First-principles data

DFT-r2SCAN gives tantalum niobium nitride (Ta3NbN6) (space group #35) a calculated band gap of 0.00 eV. DFT-HSE06 gives CaZr(BO3)2 (space group #148) a calculated band gap of 6.32 eV.